Calculated properties

crystal	case	theory	remark	segregation energy from a substitutional site in bulk Ru (negative if bound) [eV]
Sn at the Σ7 (21-30)[0001] symmetric tilt grain boundary in hcp Ru	substituting on the most compressed Ru site, one solute atom per 0.61 nm²	r2SCAN	this method missed its lab check	-0.46